First-principles data

When Ba2AuZn4Al3 (P-4m2) is calculated with r²SCAN, the formation enthalpy is -0.30 eV/atom.

We ran r²SCAN on BaAu10Bi (Pmmm) and found that its absorption cross section per unit volume of a small sphere in water from 400 to 700 nm is 21 μm²/μm³ and its absorption cross section per unit volume of a small sphere in water from 700 to 1350 nm is 4.7 μm²/μm³.

When LaHfRh (P4/nmm, No. 129) is calculated with r²SCAN, the D(E_F) is 0.99 per eV per atom.

We ran r²SCAN on Ti3IrGa2 (C2/c, No. 15) and found that its 3d orbital population per Ti atom (occupied states) is 2.9, its E_F-referenced center of mass of the occupied Ti 3d partial DOS is -1.99 eV, its 5d orbital population per Ir atom (occupied states) is 7.9, its E_F-referenced center of mass of the occupied Ir 5d partial DOS is -3.59 eV, its 4s orbital population per Ga atom (occupied states) is 1.2 and its E_F-referenced center of mass of the occupied Ga 4s partial DOS is -7.12 eV.

When BaSn (I41/amd, No. 141) is calculated with r²SCAN, the formation enthalpy is -0.81 eV/atom.

We ran r²SCAN+rVV10 on C12H32Br2CoO10 (P-1) and found that its 24 component of the elastic stiffness tensor in Voigt notation is 3.1 GPa, its 25 component of the elastic stiffness tensor in Voigt notation is -0.6 GPa, its 26 component of the elastic stiffness tensor in Voigt notation is -1.9 GPa, its 34 component of the elastic stiffness tensor in Voigt notation is 2.1 GPa, its 35 component of the elastic stiffness tensor in Voigt notation is 1.2 GPa and its 36 component of the elastic stiffness tensor in Voigt notation is 1.2 GPa.

When Y3Zn3Ge (Imm2, No. 44) is calculated with r²SCAN, the average Bader volume per Y atom is 18.1 Å³, the average Bader volume per Zn atom is 25.3 Å³ and the average Bader volume per Ge atom is 26.0 Å³.

When Sr3Cu2Ge4 (C2/m) is calculated with r²SCAN, the formation enthalpy is -0.57 eV/atom.

We ran r²SCAN on Y3Ir2Ge4 (C2/m, No. 12) and found that its yttrium 4d density of states at the Fermi energy per eV per yttrium atom is 0.66, its iridium 5d density of states at the Fermi energy per eV per iridium atom is 0.42, its germanium 4s density of states at the Fermi energy per eV per germanium atom is 0.021 and its germanium 4p density of states at the Fermi energy per eV per germanium atom is 0.19.

When Ca2MgSbN (P4/mmm, No. 123) is calculated with r²SCAN, the first-neighbor distance r(Mg–N) is 2.15 Å, the first-neighbor distance r(Ca–N) is 2.45 Å and the first-neighbor distance r(Ca–Sb) is 3.26 Å.

We ran r²SCAN+rVV10 on C16H20Gd2O20S2 (P-1, No. 2) and found that its average Bader volume per Gd atom is 13.8 Å³, its average Bader volume per H atom is 3.5 Å³, its average Bader volume per C atom is 9.7 Å³, its average Bader volume per O atom is 15.9 Å³ and its average Bader volume per S atom is 5.2 Å³.

When BaLa5In3 (P-62m) is calculated with r²SCAN, the 5p orbital population per Ba atom (occupied states) is 5.8, the E_F-referenced center of mass of the occupied Ba 5p partial DOS is -14.21 eV, the 5d orbital population per La atom (occupied states) is 2.2, the E_F-referenced center of mass of the occupied La 5d partial DOS is -1.21 eV, the 4f orbital population per La atom (occupied states) is 0.1 and the E_F-referenced center of mass of the occupied La 4f partial DOS is -0.75 eV.

We ran r²SCAN on Sc3ZnC4 (Immm, No. 71) and found that its reflectivity (450 nm) is 36 %, its reflectivity (550 nm) is 42 %, its reflectivity (633 nm) is 40 % and its reflectivity (650 nm) is 40 %.

We ran r²SCAN on Ba2PdPtCu6 (R-3m, No. 166) and found that its average Bader volume per Ba atom is 27.2 Å³, its average Bader volume per Pd atom is 24.6 Å³, its average Bader volume per Pt atom is 24.3 Å³ and its average Bader volume per Cu atom is 16.3 Å³.

We ran r²SCAN on Ru3Al2Sn (P4/mmm, No. 123) and found that its colour parameter L* is 68, its CIELAB a* is -4, its CIE 1976 b* coordinate is -9 and its chroma (C*_ab) is 10.

When Sr3CoON2 (P4/mmm) is calculated with r²SCAN, the 3d orbital population per Co atom (occupied states) is 7.2, the cobalt 3d band centre (filled states only, valence band top at zero) is -3.07 eV, the 2p orbital population per O atom (occupied states) is 5.4, the oxygen 2p band centre (filled states only, valence band top at zero) is -2.72 eV, the 2p orbital population per N atom (occupied states) is 4.6 and the nitrogen 2p band centre (filled states only, valence band top at zero) is -1.87 eV.

We ran HSE06 on Na2YSbSe4 (P2/m, No. 10) and found that its computed direct gap E_g^dir is 1.94 eV, its computed energy gap including spin-orbit interaction is 1.65 eV and its computed spin-orbit-corrected direct band-gap energy is 1.87 eV.

We ran r²SCAN on Cu2HfTe2Se (C2/m, No. 12) and found that its mean Bader effective charge Q_B of Cu is 0.16 e, its mean Bader effective charge Q_B of Hf is 1.86 e, its mean Bader effective charge Q_B of Te is -0.63 e and its mean Bader effective charge Q_B of Se is -0.93 e.

We ran r²SCAN on NbCuSn (Pnma, No. 62) and found that its EFG V_zz (Nb) is -2.92 ×10²¹ V/m², its (V_xx − V_yy)/V_zz at the Nb site is 0.03, its absolute value of eQV_zz/h at the niobium nucleus is 22.6 MHz, its highest NQR transition frequency for Nb is 3.77 MHz, its EFG V_zz (Cu) is 3.14 ×10²¹ V/m² and its (V_xx − V_yy)/V_zz at the Cu site is 0.50.

When LiTaFeGe (F-43m, No. 216) is calculated with HSE06, the computed band gap E_g is 1.59 eV.

We ran r²SCAN+rVV10 on ZrAt2 (P21/m) and found that its average Bader volume per Zr atom is 18.5 Å³ and its average Bader volume per At atom is 42.9 Å³.

We ran r²SCAN+rVV10 on RbCaBr3 (Pnma) and found that its electron effective mass for density of states calculations is 0.35 mₑ, its CB effective density of states at 300 K is 5.2e+18 cm⁻³, its energy separation to the next conduction band is 0.23 eV, its hole effective mass m_h* is 5.6 mₑ, its m*_DOS,h is 12 mₑ and its 300 K effective density of valence-band states N_V is 9.9e+20 cm⁻³.

We ran r²SCAN on Rb2NaEuF6 (I4/m) and found that its energy above the convex hull is 25 meV/atom, its cohesive energy (E_coh) is 4.37 eV/atom and its crystallographic density D_x is 4.32 g/cm^3.

We ran r²SCAN on La2Pt6Ga (C2/m, No. 12) (remark: metallic, and in good metals electrons carry most of the heat) and found that its bulk modulus divided by modulus of rigidity is 3.18, its speed of longitudinal sound waves is 3.87 km s⁻¹, its shear wave velocity is 1.82 km s⁻¹, its mean sound speed is 2.05 km s⁻¹, its characteristic Debye temperature Θ is 228 K and its minimum lattice thermal conductivity κ_min is 0.58 W/m·K.